Simulation summary

hexagonal Zr2AgAuZn2 (P-6m2), 7.5 GPa
functional: rVV10
DOS within ~0.2 eV of EF: 0.518 states/eV per atom

monoclinic In2Sb (C2/m)
functional: PBEsol
DOS within ~0.2 eV of EF: 0.496 states/eV per atom

ω-Nb, under uniaxial strain of +1.5% in the [1-100] direction
functional: WC
DOS within ~0.2 eV of EF: 0.942 states/eV per atom
mean Fermi velocity ⟨vF⟩: 4.496 10⁵ m/s
energy difference ΔE with respect to the unstrained lattice: 1.853 meV per atom
uniaxial tensile stress (negative in compression): 2.434 GPa

tetragonal GeSi6C (P-42m), fixed SnSi6C cell
functional: PBEsol
DOS within ~0.2 eV of EF: 0.074 states/eV per atom

tetragonal RuIrGa2 (P4/mmm)
functional: HSE06
DOS within ~0.2 eV of EF: 0.198 states/eV per atom

monoclinic Nb3S3SeTe2 (Cm)
functional: rVV10
DOS within ~0.2 eV of EF: 0.920 states/eV per atom

trigonal ZrV2S4Se2 (P-3m1), ε_biax = -2.25% in the (0001) plane, all other strains zero
functional: rVV10+SOC
DOS within ~0.2 eV of EF: 0.374 states/eV per atom
highest spin moment of any atom: 1.061 μB
largest single-atom μ_orb (magnitude): 0.010 μB

rhombohedral LaYSbTe (R3m)
functional: r2SCAN
DOS within ~0.2 eV of EF: 0.421 states/eV per atom
mean Fermi velocity ⟨vF⟩: 6.276 10⁵ m/s
direction-averaged Drude plasma frequency: 4.040 eV
basal-plane Drude plasma energy ħω_p: 4.009 eV
Drude plasma energy ħω_p along the c axis: 4.102 eV
product of resistivity and electron mean free path, averaged over directions: 21.17 10⁻¹⁶ Ω m²

hexagonal Zr3Pt2PdZn3 (P-62m)
functional: PBEsol
DOS within ~0.2 eV of EF: 0.627 states/eV per atom
Voigt–Reuss–Hill shear modulus: 41.78 GPa
Young's modulus (Voigt–Reuss–Hill average): 114.9 GPa
C11: 227.2 GPa
C12: 122.8 GPa
C13: 143.8 GPa

tetragonal ZrCuGa2 (P4/mmm), 1.5 GPa
functional: r2SCAN
DOS within ~0.2 eV of EF: 0.327 states/eV per atom
mean Fermi velocity ⟨vF⟩: 6.415 10⁵ m/s

Mg5Zn (P-62m)
functional: vdW-DF3-opt1
DOS within ~0.2 eV of EF: 0.366 states/eV per atom

orthorhombic Co5Ga (Cmmm)
functional: optB88-vdW
DOS within ~0.2 eV of EF: 1.354 states/eV per atom
spin polarization near the Fermi level: -63.07 %
highest spin moment of any atom: 1.351 μB

AlB2-type ScB2, under uniaxial strain of +1.5% in the [0001] direction
functional: r2SCAN
DOS within ~0.2 eV of EF: 0.291 states/eV per atom
mean Fermi velocity ⟨vF⟩: 6.254 10⁵ m/s
energy difference ΔE with respect to the unstrained lattice: 2.730 meV per atom
uniaxial tensile stress (negative in compression): 5.621 GPa

trigonal Ni2In3 (P-3m1), under uniaxial strain of +1.6% in the [11-20] direction
functional: HSE06
DOS within ~0.2 eV of EF: 0.276 states/eV per atom
energy difference ΔE with respect to the unstrained lattice: 1.818 meV per atom
uniaxial tensile stress (negative in compression): 2.058 GPa

cubic TiRhCoZn (F-43m), 20 GPa
functional: LDA
DOS within ~0.2 eV of EF: 0.173 states/eV per atom
mean Fermi velocity ⟨vF⟩: 4.072 10⁵ m/s

WMoSi (Pmmn)
functional: mBEEF
DOS within ~0.2 eV of EF: 0.426 states/eV per atom

orthorhombic Nb6WAl (Cmmm)
functional: PBEsol
DOS within ~0.2 eV of EF: 0.771 states/eV per atom
Voigt–Reuss–Hill shear modulus: 65.93 GPa
Young's modulus (Voigt–Reuss–Hill average): 177.2 GPa
νH: 0.344
speed of sound (longitudinal, polycrystalline): 5.438 km/s
transverse elastic wave velocity in the polycrystal: 2.651 km/s

orthorhombic Ti2RhAl5 (Cmmm)
functional: r2SCAN
DOS within ~0.2 eV of EF: 0.539 states/eV per atom

orthorhombic Zr2Ru3GeSi3 (Amm2), fixed Zr2Ru3PdSi3 cell
functional: HSE06
DOS within ~0.2 eV of EF: 0.345 states/eV per atom

Ti3VC2Si2 (Pm)
functional: HSE06
DOS within ~0.2 eV of EF: 0.365 states/eV per atom

orthorhombic PdSb2 (Pnnm), under uniaxial strain of +2.4% in the [010] direction, other dimensions fixed
functional: r2SCAN
DOS within ~0.2 eV of EF: 0.382 states/eV per atom
energy difference ΔE with respect to the unstrained lattice: 7.434 meV per atom
uniaxial tensile stress (negative in compression): 3.983 GPa

tetragonal CaAgSn3 (I4mm), fixed BaAgSn3 cell
functional: AM05+U+SOC
DOS within ~0.2 eV of EF: 0.374 states/eV per atom

1T-VSe2, +4.5% shear deformation between [1-100] and [11-20]
functional: LDA
DOS within ~0.2 eV of EF: 0.753 states/eV per atom
mean Fermi velocity ⟨vF⟩: 3.260 10⁵ m/s
highest spin moment of any atom: 0.000 μB
spin polarization near the Fermi level: 0.78 %

tetragonal Ti3RuAg4 (P4/mmm), fixed Ti3RuPd4 cell
functional: r2SCAN+D3(BJ)-ATM
DOS within ~0.2 eV of EF: 0.603 states/eV per atom
spin polarization near the Fermi level: 4.78 %
highest spin moment of any atom: 0.695 μB